[ωB97X-D3(BJ)] gaseous acac, name: the neutral radical of the acetylacetonato ligand: lowest Hirshfeld spin population on one C atom that bears no H = 0.00, highest Hirshfeld spin population on one C atom that bears no H = 0.01, Hirshfeld spin population on each O atom = 0.20, Hirshfeld spin population on the CH group = 0.59